Computed values

formula	space group	case	method	remark	result	experimental value
rubidium niobate	P4mm	-	G0W0 with spin-orbit coupling	-	theoretical electronic band gap 3.43 eV	-
BaSeO4	Pnma	-	HSE06+D3	-	formation energy from the elements -1.85 eV/atom	formation enthalpy -280 kcal/mol (298 K)
chalcopyrite ZnGeSb$_{2}$(213) surface	I-42d	-	r2SCAN+rVV10	may be polar	surface energy 0.77 J m-2	-
magnesium mercury zinc selenide (Mg$_{2}$HgZnSe$_{4}$)	I-42m	-	Boltzmann equation in r2SCAN+rVV10	-	coherence fraction κ$_{C}$/(κ$_{P}$ + κ$_{C}$) at 300 K from r2SCAN BTE calculations 4.13 %; r2SCAN+rVV10 anisotropy ratio (max/min) of the lattice thermal conductivity at 300 K 1.2; lattice thermal conductivity along the least conductive direction at 300 K (dispersion-corrected r2SCAN) 2.08 W/m-K; average frequency-normalised phonon broadening at 300 K from r2SCAN including dispersion interactions 2.1 %; lattice thermal conductivity (κ$_{xx}$ + κ$_{yy}$ + κ$_{zz}$)/3 at 300 K (r2SCAN, BTE) 2.36 W/m-K	-
YCrGeO$_{5}$	Pbam	-	r2SCAN+U	-	D$_{calc}$ 5.52 g/cm^3; formation energy with respect to competing phases -8 meV per atom	-
La3Pt4In7	C2/m	-	r2SCAN, for the best-conducting or the mean polarisation	above a zero of ε1 at 4.25 eV that is too damped to count	energy ħω_pl of the lowest plasma resonance (highest-conductivity or mean polarisation) 12.33 eV	-
calcium rhodium carbide (Ca$_{3}$RhC$_{4}$)	C2/m	-	r2SCAN, from the Fermi surface	-	average plasma frequency 2.47 eV	-
MgNi3C	Pm-3m	-	r2SCAN	-	mean atomic volume 10.8 Å³ per atom	-
Ba2ZnAs2	Ibam	-	HSE06 with spin-orbit coupling where it matters, averaged at 300 K, over all directions	-	⟨m$_{h}$*⟩ (HSE06) 0.68 m0	-
barium lanthanum selenide (BaLa$_{3}$Se$_{4}$)	P6$_{3}$/mmc	-	r2SCAN	-	bulk resistivity at room temperature 41.8 micro-ohm cm	-
tin vanadium oxide (SnV$_{3}$O$_{8}$)	P1	-	r2SCAN+U	-	thermal-conductivity-weighted median phonon mean free path Λ$_{50}$ at 300 K (Boltzmann transport, r2SCAN with Hubbard U) 52.7 nm; four-phonon scattering fraction for heat-carrying modes at 300 K from the Boltzmann transport equation with r2SCAN+U 2.0 %; gain in phonon thermal conductivity at 300 K with a single isotope per element (r2SCAN with a Hubbard U) 0.91 %	-
A-site-ordered perovskite SrCu$_{3}$Sn$_{4}$O$_{12}$	-	element: Cu	PBEsol+U+V	-	mean U_LR 9.12 eV; average metal–ligand intersite Hubbard V from linear response 1.12 eV; d-orbital contribution to the valence band maximum from PBEsol+U+V 8 %	-